crystal  symmetry  system  theory  remark  result
Pr2CoCrO6  R-3  -  r²SCAN  doubtful: the cell isn't fully relaxed  D(E) averaged from about 0.2 eV below to about 0.2 eV above EF 1.507 states/eV per atom; degree of spin polarisation around EF 41.04 %; highest spin moment of any atom 2.781 μB
V2WSi6  C222  under uniaxial strain of +2% in the [001] direction, other dimensions fixed  r²SCAN  -  D(E) averaged from about 0.2 eV below to about 0.2 eV above EF 0.471 states/eV per atom; axial stress under uniaxial loading (tensile positive) 8.566 GPa
V2OF5  C2  biaxially strained by -2.4% in the (001) plane  GGA-PBEsol  -  D(E) averaged from about 0.2 eV below to about 0.2 eV above EF 0.545 states/eV per atom; degree of spin polarisation around EF 100 %; energy relative to the unstrained structure 1.717 meV atom⁻¹; mean in-plane stress (negative in compression) -0.836 GPa
Hf3NbC2Si2  P3m1  +4.5% strain applied along the [1-100] axis  GGA-PBEsol  -  D(E) averaged from about 0.2 eV below to about 0.2 eV above EF 0.414 states/eV per atom; energy relative to the unstrained structure 15.50 meV atom⁻¹; axial stress under uniaxial loading (tensile positive) 8.307 GPa
WNb2S3Se3  P3m1  -  HSE06+D3(BJ)  -  D(E) averaged from about 0.2 eV below to about 0.2 eV above EF 0.398 states/eV per atom
ZnCdBi8  P-1  -  r²SCAN  doubtful  D(E) averaged from about 0.2 eV below to about 0.2 eV above EF 0.312 states/eV per atom
CoAl8  I4/mmm  -  WC  -  D(E) averaged from about 0.2 eV below to about 0.2 eV above EF 0.542 states/eV per atom
Co4CuIn  F-43m  -  GGA-PBEsol  -  D(E) averaged from about 0.2 eV below to about 0.2 eV above EF 1.236 states/eV per atom; degree of spin polarisation around EF -70.56 %; highest spin moment of any atom 1.628 μB
CrCo3S4  P-43m  (001) plane strained biaxially by +2%, remaining dimensions unchanged  r²SCAN  doubtful: the average over energy may be far from the value at the Fermi level itself, and can even change the other way  D(E) averaged from about 0.2 eV below to about 0.2 eV above EF 0.847 states/eV per atom
Ca2Ru2Zn  Immm  -  optB88-vdW  -  D(E) averaged from about 0.2 eV below to about 0.2 eV above EF 0.390 states/eV per atom
PtCoO2  R-3m  under uniaxial strain of +3% in the [0001] direction, other dimensions fixed  WC  -  D(E) averaged from about 0.2 eV below to about 0.2 eV above EF 0.275 states/eV per atom; ⟨vF⟩ 4.551 10⁵ m/s
ZnAuSb  P6_3mc  biaxially strained by -3% in the (0001) plane  HSE  -  D(E) averaged from about 0.2 eV below to about 0.2 eV above EF 0.355 states/eV per atom
D022 TaPd3  I4/mmm  +0.5% biaxial strain in the (110) plane  GGA-PBEsol  -  D(E) averaged from about 0.2 eV below to about 0.2 eV above EF 0.359 states/eV per atom; ⟨vF⟩ 5.267 10⁵ m/s; energy relative to the unstrained structure 0.934 meV atom⁻¹; mean in-plane stress (negative in compression) 2.192 GPa
CoCu2Al4  Cmmm  -  rSCAN  -  D(E) averaged from about 0.2 eV below to about 0.2 eV above EF 0.274 states/eV per atom
Sc3GaO  Pm-3m  -  HSE  -  D(E) averaged from about 0.2 eV below to about 0.2 eV above EF 0.479 states/eV per atom
BaPtGe2  R-3m  fixed BaNiGe2 cell  TM  -  D(E) averaged from about 0.2 eV below to about 0.2 eV above EF 0.398 states/eV per atom; ⟨vF⟩ 6.453 10⁵ m/s
Ti2Nb3Ru5  P4/mmm  -  r2SCAN+rVV10  -  D(E) averaged from about 0.2 eV below to about 0.2 eV above EF 0.867 states/eV per atom
NiTaNb2W4  C2/m  (001) plane strained biaxially by -3%, remaining dimensions unchanged  vdW-DF3-opt2  -  D(E) averaged from about 0.2 eV below to about 0.2 eV above EF 0.751 states/eV per atom
CoIrGe2  P21  -  r²SCAN  -  D(E) averaged from about 0.2 eV below to about 0.2 eV above EF 0.340 states/eV per atom
V6C3O  R3  -  vdW-DF-C09  -  D(E) averaged from about 0.2 eV below to about 0.2 eV above EF 0.523 states/eV per atom
Ta2Nb2C5  Cm  +2.4% biaxial strain in the (001) plane  r²SCAN  -  D(E) averaged from about 0.2 eV below to about 0.2 eV above EF 0.366 states/eV per atom; energy relative to the unstrained structure 22.69 meV atom⁻¹; mean in-plane stress (negative in compression) 12.06 GPa
dititanium carbide (Ti2C)  P-3m1  -  LDA  -  D(E) averaged from about 0.2 eV below to about 0.2 eV above EF 0.809 states/eV per atom; ⟨vF⟩ 2.360 10⁵ m/s
rocksalt cadmium oxide  -  biaxially strained by -0.8% in the (001) plane  optB88-vdW  -  D(E) averaged from about 0.2 eV below to about 0.2 eV above EF 0.195 states/eV per atom; ⟨vF⟩ 2.166 10⁵ m/s
Cu5Ga  Cmmm  -  GGA-PBEsol  -  D(E) averaged from about 0.2 eV below to about 0.2 eV above EF 0.323 states/eV per atom; GH 48.56 GPa; Young's modulus E in the Hill approximation 132.0 GPa; Poisson's ratio (Hill) 0.360; isotropic aggregate VP 4.936 km/s; aggregate shear-wave velocity VS 2.311 km/s
Ge3Bi4  P-43m  under 2 GPa  SCAN  -  D(E) averaged from about 0.2 eV below to about 0.2 eV above EF 0.167 states/eV per atom
Sr2Ag2MnO2Se2  I4/mmm  -  r²SCAN  -  D(E) averaged from about 0.2 eV below to about 0.2 eV above EF 0.130 states/eV per atom; degree of spin polarisation around EF -24.10 %; highest spin moment of any atom 4.097 μB
MnP-type PdSn  -  -  WC  -  D(E) averaged from about 0.2 eV below to about 0.2 eV above EF 0.249 states/eV per atom
Ru3Ni2Al5  P2/m  -  GGA-PBEsol  -  D(E) averaged from about 0.2 eV below to about 0.2 eV above EF 0.243 states/eV per atom
BaIrIn2  Cmcm  under 2 GPa  WC  -  D(E) averaged from about 0.2 eV below to about 0.2 eV above EF 0.486 states/eV per atom
AgIn8  I4/mmm  under 6 GPa  GGA-PBEsol  -  D(E) averaged from about 0.2 eV below to about 0.2 eV above EF 0.394 states/eV per atom
HfCuGeSi  P4/nmm  -  r2SCAN+rVV10  -  D(E) averaged from about 0.2 eV below to about 0.2 eV above EF 0.371 states/eV per atom
Ba4Ni  Fdd2  +1% biaxial strain in the (001) plane  WC  -  D(E) averaged from about 0.2 eV below to about 0.2 eV above EF 0.756 states/eV per atom